DFT results

PtRh4Au4 [I4/mmm] was studied in DFT-LDA (remark: doubtful: it includes the strain energy of another functional's geometry), where its energy of mixing from Pt5Au4 and Rh5Au4 in the I4/mmm structure equals 11.35 meV/atom.